Relaxed structures from a DFT study of As on Mg's site in MgZn3Se4 (P-43m)

They can include metastable forms and reference structures, such as a clean host or a free molecule. Learned potentials proposed many of the starting structures, and made any amorphous part.

A periodic cell (AsMg5Se24Zn18, charge +3), relaxed in r2SCAN:
48
Lattice="-5.7376 -5.7376 5.7376 -5.7376 5.7376 5.7376 -5.7376 0 -11.4751" pbc="T T T"
Zn -8.649 0.129 -8.559
Se -7.229 1.504 -7.167
Zn -8.533 -2.802 -5.849
Mg -5.757 0.002 -5.678
Zn -8.55 2.845 -5.593
Se -10.079 -4.33 -4.357
Se -7.245 -1.507 -4.261
Se -10.003 1.444 -4.273
Se -12.965 -1.455 -4.237
Zn -2.945 -0.13 -2.928
Zn -11.557 -2.811 -2.799
Zn -8.591 -0.016 -2.846
Zn -11.327 2.849 -2.833
Zn -5.736 2.84 -2.836
Se -7.221 -4.28 -1.522
Se -9.978 -1.527 -1.493
Se -4.331 -1.455 -1.466
Se -12.901 1.508 -1.515
Se -7.222 1.465 -1.463
Se -15.816 -1.367 -1.389
Se -10.017 4.3 -1.437
Zn -8.606 -2.937 -0.004
Mg -11.417 -0.001 -0.039
Mg -5.795 -0.001 0.035
Zn -8.604 2.858 -0.002
Se -1.39 -1.359 1.375
Se -7.192 4.298 1.435
Se -9.988 -4.281 1.516
Se -12.884 -1.455 1.461
Se -7.233 -1.53 1.487
Se -9.987 1.463 1.457
Se -4.311 1.508 1.508
Zn -5.643 -2.808 2.785
Zn -8.617 -0.016 2.84
Zn -11.472 2.837 2.83
Zn -5.88 2.849 2.834
Zn -14.264 -0.13 2.926
Se -4.243 -1.45 4.229
Se -7.134 -4.326 4.348
Se -9.967 -1.503 4.257
Se -7.21 1.443 4.269
Zn -8.663 2.846 5.584
As -5.737 -5.712 5.73
Mg -11.456 0.003 5.674
Mg -5.737 -0.007 5.734
Zn -8.681 -2.803 5.841
Se -9.976 1.501 7.159
Zn -8.555 0.123 8.549

A periodic cell (AsMg5Se24Zn18, charge +1), relaxed in r2SCAN with forces of up to 0.11 eV/Å left:
48
Lattice="-5.7376 -5.7376 5.7376 -5.7376 5.7376 5.7376 -5.7376 0 -11.4751" pbc="T T T"
Se -7.221 -1.487 -9.976
Zn -8.623 0.049 -8.583
Se -9.996 -1.454 -7.204
Se -7.2 1.48 -7.193
Zn -8.565 -2.838 -5.768
As -11.467 -5.717 -5.73
Mg -11.467 0.014 -5.732
Mg -5.727 0.017 -5.714
Zn -8.565 2.857 -5.683
Se -12.936 -1.457 -4.263
Se -7.2 -1.465 -4.265
Se -9.992 1.468 -4.264
Se -9.963 -4.232 -4.231
Zn -14.309 0.048 -2.888
Zn -8.592 -0.002 -2.86
Zn -2.89 -0.037 -2.889
Zn -5.725 2.864 -2.855
Zn -11.497 -2.835 -2.833
Zn -11.408 2.862 -2.843
Se -7.202 -4.252 -1.469
Se -15.702 -1.486 -1.485
Se -9.998 -1.463 -1.465
Se -4.281 -1.455 -1.462
Se -12.918 1.486 -1.474
Se -7.205 1.479 -1.468
Se -9.996 4.287 -1.445
Zn -8.601 -2.865 0.006
Mg -11.449 0.018 0.007
Mg -5.748 0.017 0.005
Zn -8.595 2.865 0.008
Se -9.991 -4.256 1.482
Se -12.912 -1.456 1.475
Se -7.2 -1.465 1.474
Se -9.99 1.481 1.48
Se -4.274 1.487 1.481
Se -7.192 4.288 1.46
Zn -5.698 -2.836 2.841
Zn -14.297 -0.037 2.906
Zn -8.603 -0.001 2.867
Zn -11.47 2.867 2.865
Zn -5.776 2.866 2.858
Se -7.233 -4.225 4.239
Se -9.998 -1.46 4.274
Se -7.198 1.469 4.271
Mg -11.467 0.021 5.728
Zn -8.617 2.861 5.689
Zn -8.632 -2.837 5.771
Se -9.989 1.486 7.199

A periodic cell (AsMg5Se24Zn18, charge -1), relaxed in r2SCAN with forces of up to 0.18 eV/Å left:
48
Lattice="-5.7376 -5.7376 5.7376 -5.7376 5.7376 5.7376 -5.7376 0 -11.4751" pbc="T T T"
Zn -8.534 0.037 -8.585
Se -9.949 -1.391 -7.183
Se -7.158 1.523 -7.21
Mg -11.467 0.027 -5.728
Mg -5.675 0.107 -5.7
Zn -8.549 2.879 -5.689
Zn -8.62 -2.834 -5.639
Se -10.02 -4.233 -4.29
Se -7.159 -1.405 -4.269
Se -9.989 1.493 -4.254
Se -12.924 -1.398 -4.216
Zn -5.762 -2.877 -2.893
Zn -11.372 -2.843 -2.888
Zn -8.567 0.024 -2.864
Zn -14.327 0.044 -2.809
Zn -11.421 2.881 -2.814
Zn -2.219 -0.643 -2.218
Se -7.233 -4.21 -1.454
Se -9.985 -1.396 -1.457
Se -7.186 1.529 -1.507
Se -9.996 4.324 -1.457
Se -4.305 -1.564 -1.418
Se -12.949 1.524 -1.426
Mg -5.713 0.055 -0.07
Mg -11.492 0.02 0.002
Zn -8.633 2.861 -0.032
Zn -8.663 -2.844 0.052
Se -7.188 -1.364 1.414
Se -4.171 1.431 1.401
Se -7.16 4.178 1.423
Se -9.954 -4.251 1.511
Se -12.958 -1.405 1.495
Se -10.011 1.481 1.462
Zn -11.417 -2.84 2.79
Zn -14.391 0.115 2.847
Zn -5.676 2.765 2.774
Zn -5.701 -2.701 2.866
Zn -8.605 0.004 2.87
Se -7.374 -3.929 4.084
Se -4.204 4.143 4.184
Se -10.06 -1.37 4.284
Se -7.198 1.471 4.264
As -6.242 5.403 5.233
Zn -8.605 -2.719 5.763
Mg -11.544 0.058 5.759
Zn -8.68 2.76 5.793
Se -10.074 1.441 7.295
Se -7.285 4.136 7.276

A periodic cell (AsMg5Se24Zn18, charge -3), relaxed in r2SCAN with forces of up to 0.11 eV/Å left:
48
Lattice="-5.7376 -5.7376 5.7376 -5.7376 5.7376 5.7376 -5.7376 0 -11.4751" pbc="T T T"
Zn -8.406 -0.011 -8.654
Se -9.748 -1.405 -7.155
Se -7.101 1.464 -7.165
Se -10.087 4.302 -7.055
Zn -8.652 2.839 -5.813
Mg -5.692 -0.041 -5.683
Zn -8.609 -3.003 -5.649
Se -10.076 -4.396 -4.347
Se -10.008 1.37 -4.294
Se -12.847 4.23 -4.302
Se -12.929 -1.553 -4.22
Se -7.176 -1.539 -4.232
Se -4.237 1.407 -4.193
Zn -11.363 -2.95 -2.92
Zn -8.583 -0.045 -2.867
Zn -11.516 2.793 -2.904
Zn -14.355 -0.187 -2.749
Zn -2.818 -0.122 -2.529
Se -9.979 -1.512 -1.467
Se -7.204 1.513 -1.536
Se -7.303 -4.37 -1.425
Se -4.38 -1.706 -1.396
Se -12.93 1.391 -1.445
Se -10.028 4.179 -1.447
Mg -5.543 0.173 -0.156
Mg -11.464 -0.065 0
Zn -8.567 -2.87 0.093
Zn -8.608 2.811 0.051
Se -7.183 -1.168 1.157
Se -12.969 -1.498 1.449
Se -10.031 1.39 1.504
Se -7.257 4.208 1.549
Se -4.354 1.429 1.684
Zn -5.274 -2.61 2.63
Zn -11.443 -2.821 2.843
Zn -14.451 -0.029 2.821
Zn -8.589 -0.16 2.915
Zn -11.55 2.712 2.922
Zn -5.737 2.897 3.035
Se -7.329 -3.097 3.471
Se -7.219 1.374 4.304
Se -10.094 -1.485 4.376
As -7.181 -5.006 4.963
Mg -5.753 -0.156 5.695
Mg -11.552 -0.029 5.828
Zn -8.519 2.81 5.819
Zn -8.486 -3.209 5.903
Se -9.889 1.334 7.207

A periodic cell (AsMg5Se24Zn18, charge -2, atomic moments summing to 0.5 μB), relaxed in r2SCAN with forces of up to 0.15 eV/Å left:
48
Lattice="-5.7376 -5.7376 5.7376 -5.7376 5.7376 5.7376 -5.7376 0 -11.4751" pbc="T T T"
Zn -8.435 -0.046 -8.651
Se -9.897 -1.378 -7.171
Se -7.114 1.453 -7.213
Se -9.976 4.164 -7.116
Mg -11.453 0.007 -5.718
Mg -5.668 0.03 -5.705
Zn -8.547 2.809 -5.742
Zn -8.632 -2.908 -5.644
Se -10.029 -4.313 -4.288
Se -7.165 -1.471 -4.264
Se -12.91 -1.379 -4.165
Se -9.963 1.438 -4.232
Se -12.858 4.158 -4.232
Zn -11.377 -2.9 -2.895
Zn -8.562 -0.032 -2.866
Zn -11.474 2.806 -2.814
Zn -14.397 -0.056 -2.705
Zn -2.313 -0.682 -2.303
Se -7.277 -4.244 -1.45
Se -9.993 -1.435 -1.46
Se -7.16 1.492 -1.539
Se -4.327 -1.65 -1.379
Se -12.955 1.455 -1.391
Se -9.993 4.241 -1.448
As -0.805 0.252 -0.765
Mg -5.63 0.1 -0.095
Mg -11.483 -0.02 0.021
Zn -8.591 2.816 -0.046
Zn -8.652 -2.835 0.058
Se -7.174 -1.282 1.339
Se -4.117 1.455 1.422
Se -7.121 4.106 1.41
Se -9.977 -4.266 1.487
Se -12.951 -1.46 1.483
Se -10.01 1.469 1.457
Zn -11.403 -2.825 2.804
Zn -5.661 -2.604 2.846
Zn -14.4 0.026 2.848
Zn -8.587 0.02 2.874
Zn -11.515 2.813 2.874
Zn -5.571 2.8 2.875
Se -7.584 -3.554 3.88
Se -10.127 -1.275 4.292
Se -7.177 1.462 4.28
Zn -8.628 -2.603 5.803
Mg -11.573 0.11 5.827
Zn -8.582 2.781 5.893
Se -10.051 1.452 7.35

A periodic cell (AsMg5Se24Zn18, atomic moments summing to 0.5 μB), relaxed in r2SCAN:
48
Lattice="-5.7376 -5.7376 5.7376 -5.7376 5.7376 5.7376 -5.7376 0 -11.4751" pbc="T T T"
Zn -8.613 -0.008 -8.591
Se -10.017 -1.472 -7.187
Se -7.201 1.474 -7.221
Se -10.057 4.321 -7.151
Zn -8.537 -2.833 -5.781
Mg -5.724 0.019 -5.757
Zn -8.63 2.907 -5.79
Mg -11.48 0.002 -5.714
As -11.84 -5.354 -5.355
Se -12.942 -1.473 -4.254
Se -7.167 -1.451 -4.271
Se -9.968 1.462 -4.284
Se -9.851 -4.164 -4.168
Se -13.022 4.122 -4.173
Zn -8.584 -0.001 -2.873
Zn -2.871 -0.041 -2.933
Zn -11.461 -2.845 -2.844
Zn -14.368 -0.045 -2.819
Zn -11.405 2.812 -2.845
Se -7.174 -4.256 -1.466
Se -4.244 -1.465 -1.474
Se -9.983 -1.44 -1.452
Se -12.918 1.451 -1.466
Se -7.186 1.473 -1.477
Se -9.985 4.269 -1.468
Zn -8.58 -2.857 -0.012
Mg -11.459 0.005 0.025
Mg -5.709 0.021 -0.01
Zn -8.585 2.863 -0.004
Se -9.991 -4.258 1.441
Se -7.185 -1.446 1.445
Se -12.925 -1.489 1.458
Se -9.984 1.477 1.47
Se -4.236 1.472 1.464
Se -7.176 4.246 1.46
Zn -5.682 -2.84 2.806
Zn -11.456 -2.874 2.859
Zn -14.27 -0.046 2.893
Zn -8.589 -0.003 2.861
Zn -11.451 2.873 2.863
Zn -5.67 2.892 2.897
Se -7.286 -4.165 4.126
Se -7.172 1.454 4.245
Se -10.011 -1.447 4.253
Zn -8.611 -2.839 5.731
Mg -11.47 0.003 5.741
Zn -8.607 2.804 5.684
Se -9.985 1.445 7.203

A periodic cell (AsMg5Se24Zn18, charge +2, atomic moments summing to 0.7 μB), relaxed in r2SCAN:
48
Lattice="-5.7376 -5.7376 5.7376 -5.7376 5.7376 5.7376 -5.7376 0 -11.4751" pbc="T T T"
Se -7.215 1.488 -7.186
Zn -8.557 -2.831 -5.808
Mg -5.746 0.001 -5.7
Zn -8.564 2.851 -5.65
Se -10.015 -4.277 -4.285
Se -12.958 -1.463 -4.252
Se -7.23 -1.491 -4.267
Se -9.998 1.454 -4.278
Zn -2.916 -0.082 -2.919
Zn -8.596 -0.01 -2.857
Zn -11.371 2.852 -2.852
Zn -5.736 2.853 -2.85
Zn -11.528 -2.828 -2.821
Se -7.216 -4.269 -1.499
Se -9.992 -1.497 -1.485
Se -4.298 -1.459 -1.472
Se -15.744 -1.443 -1.463
Se -12.911 1.495 -1.496
Se -7.216 1.468 -1.469
Se -10.015 4.284 -1.45
Zn -8.604 -2.894 -0.005
Mg -11.44 0 -0.019
Mg -5.771 -0.001 0.015
Zn -8.605 2.86 -0.004
Se -7.196 4.285 1.445
Se -9.994 -4.268 1.491
Se -12.914 -1.459 1.466
Se -7.218 -1.5 1.48
Se -1.462 -1.444 1.454
Se -9.992 1.468 1.463
Se -4.298 1.495 1.49
Zn -5.681 -2.829 2.816
Zn -11.473 2.851 2.843
Zn -5.833 2.858 2.846
Zn -14.296 -0.082 2.913
Zn -8.612 -0.01 2.851
Zn -2.903 0.091 2.901
Se -4.252 -1.461 4.245
Se -7.198 -4.277 4.28
Se -9.982 -1.489 4.262
Se -7.21 1.456 4.27
Zn -8.648 2.849 5.641
As -5.737 -5.73 5.736
Mg -11.465 0.002 5.696
Mg -5.737 -0.004 5.734
Zn -8.655 -2.831 5.8
Se -9.995 1.489 7.179
Zn -8.566 0.092 8.565

A periodic cell (AsMg5Se24Zn18, charge -2, atomic moments summing to 0.5 μB), relaxed in r2SCAN:
48
Lattice="-5.7376 -5.7376 5.7376 -5.7376 5.7376 5.7376 -5.7376 0 -11.4751" pbc="T T T"
Se -7.247 1.438 -7.243
Se -10.084 4.274 -7.083
Mg -5.798 -0.045 -5.824
Zn -8.646 2.858 -5.799
Zn -8.681 -2.933 -5.622
Se -7.204 -1.471 -4.254
Se -10.008 1.435 -4.277
Se -12.893 4.25 -4.237
Se -9.935 -4.276 -4.063
Se -12.906 -1.342 -4.073
Zn -2.91 -0.072 -3.097
Zn -8.596 0.006 -2.876
Zn -11.524 2.811 -2.876
Zn -5.727 -2.864 -2.843
Zn -11.401 -2.841 -2.785
Zn -14.453 -0.033 -2.697
Se -4.209 -1.469 -1.505
Se -7.17 1.503 -1.547
Se -9.996 4.211 -1.462
Se -7.172 -4.234 -1.405
Se -9.982 -1.388 -1.401
Se -12.989 1.484 -1.393
Mg -5.657 0.081 -0.11
Zn -8.589 -2.816 0.022
Mg -11.509 0.032 0.043
Zn -8.576 2.823 -0.024
Se -10.115 -4.258 1.309
Se -7.18 -1.315 1.347
Se -12.973 -1.471 1.449
Se -7.151 4.198 1.415
Se -10.007 1.494 1.468
Se -4.309 1.401 1.573
Zn -5.768 -2.852 2.726
Zn -11.416 -2.767 2.831
Zn -2.9 -0.171 2.895
Zn -14.288 -0.022 2.95
Zn -8.661 -0.033 2.882
Zn -5.678 2.887 2.968
Se -7.694 -3.901 3.685
Se -4.338 -1.567 4.321
Se -10.016 -1.443 4.269
Se -7.225 1.451 4.269
As -6.285 -4.76 5.531
Mg -11.424 -0.002 5.723
Mg -5.777 -0.028 5.742
Zn -8.533 2.883 5.795
Zn -7.975 -3.424 6.479
Se -9.974 1.462 7.218

A periodic cell (AsMg11Se48Zn36, charge +3), relaxed in r2SCAN:
96
Lattice="5.7376 11.4751 5.7376 5.7376 5.7376 -11.4751 -5.7376 11.4751 -5.7376" pbc="T T T"
Zn 2.917 11.461 -14.288
Zn 0.154 14.291 -14.265
Zn 2.969 17.081 -14.236
Se 4.282 12.966 -12.928
Se 1.484 15.748 -12.879
As 5.74 5.749 -11.467
Mg -0.006 11.476 -11.467
Zn -2.821 14.392 -11.491
Mg 5.749 17.217 -11.461
Zn 2.857 20.058 -11.455
Mg 5.743 22.903 -11.464
Zn 2.907 14.331 -11.412
Mg 0.014 17.22 -11.409
Zn 2.799 8.706 -11.32
Se 4.28 10.062 -9.986
Se 1.466 12.942 -9.995
Se 7.217 12.974 -9.991
Se -1.459 15.745 -9.979
Se 4.274 15.772 -9.982
Se 1.476 18.692 -9.973
Se 7.239 18.693 -9.97
Se 4.274 21.458 -10.005
Se 7.219 24.365 -9.987
Zn -2.781 11.639 -8.671
Zn 2.86 11.522 -8.557
Zn 5.708 14.341 -8.611
Zn 0.05 14.381 -8.597
Zn 2.866 17.228 -8.574
Zn 0.011 20.092 -8.582
Zn 5.719 20.063 -8.586
Zn 2.888 22.936 -8.623
Zn 2.803 5.901 -8.517
Zn -0.022 8.65 -8.548
Zn 5.623 8.659 -8.548
Se 1.491 10.007 -7.189
Se 7.217 9.963 -7.237
Se -1.414 12.951 -7.184
Se 4.288 12.954 -7.177
Se 1.482 15.763 -7.168
Se 7.172 15.763 -7.194
Se 4.254 18.704 -7.175
Se 1.486 21.504 -7.209
Se 7.228 21.452 -7.193
Se 4.288 24.451 -7.245
Se 4.285 7.215 -7.148
Se 10.088 18.618 -7.115
Zn 8.541 14.277 -5.874
Zn -2.812 14.403 -5.849
Mg 0.006 5.726 -5.73
Zn 2.873 8.642 -5.681
Mg 0.061 11.481 -5.714
Mg 5.769 11.467 -5.742
Zn 2.885 14.354 -5.717
Mg 0.001 17.215 -5.694
Mg 5.697 17.228 -5.725
Zn 2.839 20.098 -5.732
Zn -2.785 8.539 -5.573
Se 1.476 7.202 -4.266
Se -4.338 12.862 -4.337
Se 1.499 12.952 -4.254
Se 7.254 12.977 -4.275
Se -1.497 15.703 -4.256
Se 10.099 15.837 -4.344
Se -1.411 10.01 -4.247
Se 4.3 10.025 -4.25
Se 4.262 15.769 -4.25
Se 1.464 18.723 -4.206
Se 7.156 18.707 -4.25
Se 4.231 21.495 -4.229
Zn 0.119 2.926 -2.912
Zn 2.905 5.777 -2.868
Zn 2.899 11.492 -2.86
Zn 0.022 14.324 -2.876
Zn 5.736 14.361 -2.898
Zn -0.115 20.044 -2.904
Zn 0.061 8.593 -2.827
Zn 2.851 17.199 -2.843
Se 1.473 4.311 -1.458
Se 1.492 10.032 -1.457
Se -1.479 12.948 -1.478
Se 4.298 12.968 -1.477
Se 1.467 15.721 -1.458
Se 7.241 15.758 -1.508
Se -1.462 18.636 -1.467
Se 4.292 7.21 -1.445
Se 4.232 18.705 -1.44
Se 1.395 21.576 -1.368
Mg 0.015 5.787 0.016
Zn 2.864 8.598 -0.021
Mg 5.749 11.489 -0.036
Zn 2.886 14.328 -0.012
Se 4.283 10.022 1.442
Se 7.219 12.968 1.424
Se 4.275 15.709 1.504
Zn 2.845 5.727 2.84
Zn 2.797 11.355 2.797

A periodic cell (AsMg11Se48Zn36, charge +1), relaxed in r2SCAN:
96
Lattice="5.7376 11.4751 5.7376 5.7376 5.7376 -11.4751 -5.7376 11.4751 -5.7376" pbc="T T T"
Zn 0.045 14.312 -14.298
Se 1.473 15.746 -12.926
Mg 0.003 11.474 -11.47
Zn -2.858 14.35 -11.478
Zn 2.874 14.335 -11.463
Mg -0.002 17.209 -11.455
Zn 2.861 20.071 -11.467
Zn 2.837 8.655 -11.425
Se 4.271 10.027 -10
Se 1.468 12.943 -10.008
Se -1.472 15.738 -9.998
Se 4.265 15.744 -10.007
Se 1.465 18.679 -10.003
Se 4.267 21.475 -10.01
Zn 2.833 5.791 -8.56
Zn -0.003 8.612 -8.596
Zn 5.695 8.655 -8.561
Zn -2.822 11.528 -8.641
Zn 2.861 11.487 -8.599
Zn 0.015 14.349 -8.611
Zn 5.722 14.337 -8.615
Zn 2.864 17.206 -8.611
Zn 5.725 20.076 -8.607
Zn 2.867 22.937 -8.613
Se 4.274 7.213 -7.189
Se 1.477 10 -7.21
Se 7.209 10.01 -7.197
Se 4.271 12.943 -7.207
Se -1.451 12.95 -7.201
Se 1.475 15.74 -7.207
Se 7.195 15.742 -7.208
Se 4.265 18.677 -7.208
Se 1.468 21.478 -7.213
Se 7.204 21.479 -7.207
Se 4.27 24.412 -7.207
Zn 8.563 14.302 -5.78
Zn -2.823 14.393 -5.78
Zn 2.868 20.079 -5.752
Mg 0.005 5.737 -5.734
Zn -2.823 8.575 -5.692
Zn 2.863 8.611 -5.723
As -5.732 11.472 -5.732
Mg 0.021 11.471 -5.74
Mg 5.727 11.473 -5.733
Zn 2.868 14.337 -5.743
Mg 0.006 17.21 -5.748
Mg 5.725 17.211 -5.735
Se 1.468 7.205 -4.269
Se -1.451 10.009 -4.264
Se 4.269 10.002 -4.264
Se 1.473 12.941 -4.273
Se 7.2 12.941 -4.266
Se -1.459 15.748 -4.266
Se 4.263 15.741 -4.27
Se 1.472 18.678 -4.276
Se 7.198 18.688 -4.267
Se 4.266 21.479 -4.27
Se -4.234 12.985 -4.234
Se 9.965 15.711 -4.227
Zn 0.051 2.917 -2.901
Zn -2.857 5.73 -2.857
Zn 2.877 5.75 -2.876
Zn 0.014 8.598 -2.863
Zn 5.732 8.599 -2.87
Zn 2.864 11.468 -2.873
Zn 0.009 14.333 -2.876
Zn 5.723 14.342 -2.87
Zn 2.862 17.2 -2.871
Zn -0.043 20.04 -2.913
Zn -2.825 11.43 -2.824
Se 1.476 4.289 -1.466
Se -1.469 7.211 -1.47
Se 4.269 7.205 -1.466
Se 1.47 10.007 -1.472
Se -1.463 12.946 -1.463
Se 4.267 12.938 -1.472
Se 1.466 15.737 -1.471
Se 7.205 15.742 -1.472
Se -1.472 18.668 -1.472
Se 4.269 18.674 -1.468
Se 1.51 21.448 -1.51
Mg 0.002 5.757 0.002
Zn 2.86 8.599 -0.015
Mg 0.002 11.465 0.002
Mg 5.741 11.473 -0.013
Zn 2.869 14.338 -0.012
Mg 0.003 17.201 0.003
Se 1.471 7.212 1.47
Se 4.267 10.004 1.457
Se 1.466 12.946 1.466
Se 7.209 12.95 1.461
Se 4.269 15.74 1.466
Se 1.475 18.675 1.475
Zn 2.833 11.434 2.833
Zn 2.856 5.729 2.857
Se 4.242 12.986 4.242

A periodic cell (AsMg11Se48Zn36, charge -1), relaxed in r2SCAN:
96
Lattice="5.7376 11.4751 5.7376 5.7376 5.7376 -11.4751 -5.7376 11.4751 -5.7376" pbc="T T T"
Se 1.475 15.731 -12.958
Zn 2.858 8.69 -11.453
Zn 2.862 14.332 -11.486
Mg 0.003 17.194 -11.492
Zn 2.879 20.068 -11.486
Se 4.281 10.014 -9.969
Se 1.462 12.931 -10.011
Se -1.464 15.726 -10.021
Se 4.267 15.726 -10.026
Se 1.474 18.659 -10.014
Se 4.273 21.455 -10
Zn 5.807 20.02 -8.683
Zn 5.813 8.555 -8.649
Zn 2.851 11.458 -8.604
Zn -0.014 14.317 -8.604
Zn 5.699 14.287 -8.645
Zn 2.88 17.189 -8.612
Zn 0.012 20.06 -8.613
Zn 2.877 22.884 -8.579
Zn 8.601 22.936 -8.606
Zn 5.749 25.787 -8.591
Zn 9.236 16.503 -7.971
Se 4.276 7.194 -7.221
Se 1.454 9.988 -7.202
Se 7.202 9.995 -7.194
Se -1.483 12.932 -7.199
Se 4.243 12.915 -7.203
Se 7.138 15.605 -7.156
Se 1.477 15.704 -7.227
Se 4.294 18.659 -7.233
Se 1.462 21.444 -7.179
Se 7.164 21.511 -7.216
Se 4.245 24.404 -7.199
Zn 2.872 8.579 -5.751
Mg -0.01 17.159 -5.781
Mg 5.75 17.2 -5.75
Zn 2.895 20.037 -5.756
Mg 5.696 11.423 -5.747
Mg -0.017 11.456 -5.735
Zn 8.505 14.189 -5.686
Zn -2.912 14.293 -5.662
Zn 2.862 14.321 -5.725
Mg 5.719 22.954 -5.74
Se 1.464 7.195 -4.276
Se -1.485 9.993 -4.265
Se 4.249 9.967 -4.261
Se -4.304 12.893 -4.304
Se 1.461 12.921 -4.264
Se -1.457 15.733 -4.272
Se 4.295 15.705 -4.275
Se 1.533 18.554 -4.342
Se 7.215 18.681 -4.292
Se 4.267 21.466 -4.285
Se 7.135 12.818 -4.205
Se 9.862 15.596 -4.201
Zn 0.046 19.921 -2.978
Zn 0.022 2.958 -2.882
Zn 2.872 5.722 -2.888
Zn -0.012 8.595 -2.876
Zn -2.902 11.536 -2.902
Zn 2.863 11.451 -2.857
Zn -0.011 14.33 -2.859
Zn 2.896 17.146 -2.861
Zn -2.866 17.173 -2.864
Zn 8.585 17.216 -2.858
Zn 5.744 20.069 -2.889
Zn 2.876 22.957 -2.888
Zn 5.719 14.298 -2.842
Se 1.53 21.332 -1.617
Se 1.506 4.277 -1.458
Se -1.471 7.19 -1.47
Se 4.272 7.178 -1.495
Se 1.448 9.988 -1.472
Se -1.458 12.923 -1.458
Se 1.476 15.716 -1.464
Se 7.188 15.728 -1.467
Se -1.474 18.647 -1.474
Se 4.275 18.668 -1.494
Se 4.242 12.921 -1.443
Mg -0.013 5.705 -0.012
Zn 2.829 8.55 -0.039
Mg 0.037 11.509 0.037
Mg 5.723 11.462 0.014
Zn 8.587 14.33 0.006
Mg -0.007 17.176 -0.007
Mg 5.733 17.219 -0.018
Zn 2.88 20.051 0.01
Zn 2.795 14.284 0.072
Se 4.314 9.871 1.402
Se 4.256 15.777 1.429
Se 1.46 7.163 1.46
Se 1.527 12.854 1.526
Se 7.183 12.945 1.476
Se 1.456 18.665 1.457
Se 4.093 13.193 4.09
As 5.226 11.086 5.227

A periodic cell (AsMg11Se48Zn36, atomic moments summing to 0.5 μB), relaxed in r2SCAN:
96
Lattice="5.7376 11.4751 5.7376 5.7376 5.7376 -11.4751 -5.7376 11.4751 -5.7376" pbc="T T T"
Zn 0.031 14.287 -14.306
Se 4.261 12.946 -12.94
Se 1.465 15.751 -12.94
Se 4.278 18.702 -12.92
Mg 5.728 11.484 -11.465
Zn 2.861 14.342 -11.468
Mg -0.008 17.217 -11.464
Mg 5.732 17.21 -11.465
Zn 2.868 20.098 -11.456
Mg 5.727 22.963 -11.464
Mg -0.032 11.476 -11.438
As 5.354 6.111 -11.08
Se 4.266 9.999 -10.006
Se 1.463 12.945 -10.002
Se 7.198 12.949 -9.999
Se -1.478 15.743 -10
Se 4.259 15.749 -9.999
Se 1.462 18.689 -10.001
Se 7.186 18.695 -10.004
Se 4.259 21.5 -9.991
Zn 5.747 8.645 -8.569
Zn 2.861 11.47 -8.607
Zn 8.605 11.484 -8.598
Zn -0.008 14.339 -8.599
Zn 5.723 14.342 -8.6
Zn 2.858 17.22 -8.598
Zn 5.717 20.09 -8.599
Zn 2.844 22.95 -8.591
Zn 8.588 22.954 -8.599
Se 4.269 7.203 -7.213
Se 1.463 10.003 -7.206
Se 7.211 10.043 -7.171
Se -1.462 12.935 -7.209
Se 4.255 12.944 -7.199
Se 7.195 15.747 -7.199
Se 1.455 15.751 -7.199
Se 4.258 18.688 -7.194
Se 1.452 21.481 -7.192
Se 7.165 21.514 -7.201
Se 4.25 24.411 -7.181
Zn 8.562 14.282 -5.773
Zn -2.8 14.39 -5.777
Mg -0.034 5.764 -5.728
Zn 2.862 8.602 -5.74
Mg -0.001 11.476 -5.73
Mg 5.707 11.479 -5.714
Zn 2.851 14.345 -5.731
Mg 0.016 17.241 -5.723
Mg 5.722 17.217 -5.727
Zn 2.859 20.089 -5.716
Zn 8.566 20.112 -5.741
Se 1.462 7.207 -4.27
Se -1.469 10.004 -4.272
Se 4.25 9.998 -4.257
Se 1.458 12.948 -4.259
Se 4.251 15.749 -4.262
Se -1.452 15.77 -4.258
Se 7.203 18.68 -4.266
Se 7.171 12.943 -4.247
Se -4.137 13.059 -4.179
Se 9.887 15.603 -4.157
Se 1.461 18.713 -4.241
Se 4.247 21.482 -4.239
Zn 0.046 2.905 -2.919
Zn 2.861 5.742 -2.871
Zn -0.01 8.607 -2.875
Zn 5.724 8.603 -2.857
Zn 2.85 11.469 -2.862
Zn 0.009 14.363 -2.857
Zn 5.707 14.351 -2.851
Zn 2.863 17.234 -2.866
Zn 5.721 20.076 -2.864
Zn -2.814 11.452 -2.831
Zn 8.56 17.204 -2.83
Zn 0.042 20.155 -2.803
Zn 2.819 22.907 -2.804
Se 1.466 4.279 -1.46
Se 4.26 7.2 -1.463
Se 1.454 10.001 -1.463
Se 4.249 12.94 -1.459
Se 1.467 15.764 -1.459
Se -1.46 18.688 -1.475
Se 4.247 18.705 -1.461
Se 7.161 15.742 -1.427
Se 1.4 21.564 -1.388
Zn 2.863 8.606 -0.001
Mg 5.722 11.479 0.012
Zn 8.587 14.341 0.015
Zn 2.857 14.352 -0.002
Zn 2.816 20.144 -0.038
Se 4.267 9.996 1.471
Se 7.213 12.927 1.475
Se 4.252 15.756 1.473
Se 1.477 18.688 1.461
Zn 2.835 11.439 2.825
Se 4.181 13.047 4.15
